ordered Mg0.25Zn0.75Se0.5S0.25Te0.25 [Pm, No. 6] was studied in PBEsol, where its mean atomic volume equals 23.8 Å³ per atom. ordered Ca2Pd2Mg0.5Zn0.5 [C2/m, No. 12] was studied in r²SCAN, where its mean atomic volume equals 21.9 Å³ per atom. Ta5Fe [P4/mmm, No. 123] ((100) biaxial strain, ε = -2.4%) was studied in PBEsol, where its mean atomic volume equals 16.1 Å³ per atom. ZrAg5 [P4/mmm, No. 123] was studied in LDA, where its mean atomic volume equals 16.8 Å³ per atom. Within OFR2, AlB2 [P6/mmm, No. 191] (+1% uniaxial strain parallel to [0001]) is found to have a mean atomic volume of 8.6 Å³ per atom. Zn4SeS3F4 [P1] was studied in r2SCAN+D3(BJ), where its mean atomic volume equals 19.1 Å³ per atom. InAl5GaP4Sb3 [Cm] was studied in PET-OMat-S+D3(BJ) (machine-learned potential), where its mean atomic volume equals 24.2 Å³ per atom. Within AM05, LaIn2O4I [P4/mmm, No. 123] is found to have a mean atomic volume of 18.6 Å³ per atom.